Computed values

Q: What does DFT (r2SCAN) give for Ba18Y11BiMo6O54 (C2/m)?
A: The total magnetic moment per atom is 0.00 μB per atom.

Task: estimate the DFT (r2SCAN) result for PtIn (Pm-3m).
Answer: volume per atom 17.7 Å³/atom

Q: What does DFT (r2SCAN) give for the (1 2 0) surface of Pd4InAl (Pmn2_1)?
A: The meta-GGA (r2SCAN) adsorption energy for *O is -0.03 eV, the CO adsorption energy (r2SCAN) is -1.61 eV and the E_ads(O) − E_ads(CO) (r²SCAN) is 1.59 eV.

Task: estimate the HSE06+D3 result for WB2S4 (P-6m2).
Answer: total magnetic moment per atom 0.00 μB per atom

Task: estimate the DFT (r2SCAN) result for the (0 0 1) surface of Mo35C4 (I4/mmm).
Answer: work function Φ 4.15 eV

Q: What does r2SCAN+rVV10 give for Na3AuTe2Br12 (P-1)?
A: The K0 is 13 GPa.

Task: estimate the DFT (r2SCAN) result for Fe3CoGa (Cm).
Answer: degree of elongation of the equilibrium particle shape 1.04, flatness of the equilibrium crystal shape 1.07, surface energy weighted by Wulff facet area fractions 2.09 J/m^2, formation energy E_f of 5 nm NPs 0.081 eV/atom and equilibrium crystal shape (ECS) sphericity Ψ 0.95

Task: estimate the r2SCAN+rVV10 result for Ta2NiS6 (P-31m).
Answer: sliding barrier ΔE_slide 2.92 meV/Å^2 and barrier height for layer gliding (at the higher-barrier gap where there are two) 2.92 meV/Å^2